At the rev-vdW-DF2 level, OH(ads) on O-precovered Ir(111) with an O areal density of 5.8 × 10^14 cm⁻² (cell cross-section 1.03 nm^2) shows a net atoms-in-molecules (AIM) charge of the adsorbate of -0.36 e, a change in work function due to adsorption of -0.01 eV and a highest adsorbate normal-mode frequency (harmonic approximation) of 3583 cm-1.
At the rev-vdW-DF2 level, atomic Al adsorbed on Al-terminated Al3Ta(110) shows a net atoms-in-molecules (AIM) charge of the adsorbate of 0.01 e, a work function change upon adsorption at one adsorbate per 1.4 nm² of 0.08 eV and a highest adsorbate normal-mode frequency (harmonic approximation) of 202 cm-1.
At the r2SCAN+rVV10 level, SiPh(OMe)3 adsorbed on α-cristobalite SiO2(101) with 4.9 single silanols per nm² (undissociated, 0.61 molecules/nm²) shows a net QTAIM charge of the adsorbate of 0.07 e and a vacuum-level change caused by the adsorbate of -0.99 eV.
According to rev-vdW-DF2, SiClOCH(CH2N(CH3)2)(CH3) adsorbed on Ni/Si-terminated NiSi(010) (axes b < a < c) (remark: some starts fell apart, so it may be short-lived) has a net atoms-in-molecules (AIM) charge of the adsorbate of -0.24 e, a work function change upon adsorption at one adsorbate per 1.16 nm² of -1.04 eV and a highest adsorbate normal-mode frequency (harmonic approximation) of 3051 cm-1.
At the rev-vdW-DF2 level, Hf(NH)I2 adsorbed on Hf/N-terminated HfN(100) (remark: the program warned about an electronic state) shows a net atoms-in-molecules (AIM) charge of the adsorbate of -0.76 e, a work function change upon adsorption at one adsorbate per 1.03 nm² of 0.74 eV and a highest adsorbate normal-mode frequency (harmonic approximation) of 3435 cm-1.
At the rev-vdW-DF2 level, CHCHC adsorbed on Al/Sc-terminated Al3Sc(111) shows a net atoms-in-molecules (AIM) charge of the adsorbate of -2.60 e, a work function change upon adsorption at one adsorbate per 1.16 nm² of -0.03 eV and a highest adsorbate normal-mode frequency (harmonic approximation) of 2974 cm-1.
At the rev-vdW-DF2 level, adsorbed AlH2(N(CH3)3) on W(110) (remark: some starts fell apart, so it may be short-lived) shows a net atoms-in-molecules (AIM) charge of the adsorbate of 0.47 e, a work function change upon adsorption at one adsorbate per 1.14 nm² of -1.93 eV and a highest adsorbate normal-mode frequency (harmonic approximation) of 3046 cm-1.
At the rev-vdW-DF2 level, CNC(CH3)NC adsorbed on the Ru (0001) facet shows a net atoms-in-molecules (AIM) charge of the adsorbate of -0.89 e, a work function change upon adsorption at one adsorbate per 1.02 nm² of -0.32 eV and a highest adsorbate normal-mode frequency (harmonic approximation) of 3062 cm-1.
At the r2SCAN+rVV10 level, Ru(EtCp)2 adsorbed on fluorinated monoclinic HfO2(-111), with 18.3 F per nm² (undissociated, 0.76 molecules/nm²) (remark: the surface is metastable, as it has a lower form; a bond of the surface opens) shows a net QTAIM charge of the adsorbate of 0.07 e and a vacuum-level change caused by the adsorbate of -0.26 eV.
According to r2SCAN+rVV10, (N,N'-diisopropylacetamidinato)copper dimer adsorbed on bare Cu(111) (undissociated, 0.67 molecules/nm²) has a net QTAIM charge of the adsorbate of -0.06 e and an adsorbate-induced work function change of -1.67 eV.
At the rev-vdW-DF2 level, TiF adsorbed on the Si/Ti termination of Ti5Si3(0001) shows a net atoms-in-molecules (AIM) charge of the adsorbate of 0.34 e, a work function change upon adsorption at one adsorbate per 1.44 nm² of -0.19 eV and a highest adsorbate normal-mode frequency (harmonic approximation) of 430 cm-1.
At the r2SCAN+rVV10 level, the Cr(CO)6/TiN(100) adsorption system with a bare substrate (undissociated, 0.86 molecules/nm²) shows a net QTAIM charge of the adsorbate of -1.32 e and an adsorbate-induced work function change of 1.15 eV.